Calculations on Si₂GeSn (space group Fmm2) (ε_[001] = +1%, uniaxial) with DFT (r2SCAN) yield an energy relative to the unstrained cell of 0.694 meV/atom and a uniaxial stress, positive in tension of 0.927 GPa. With vdW-DF2, we obtain for PdV₂BaO₈ (space group P3̄) ((112̄0) in-plane biaxial strain of -2%) an energy relative to the unstrained cell of 3.839 meV/atom and a mean in-plane stress, positive in tension of -1.857 GPa.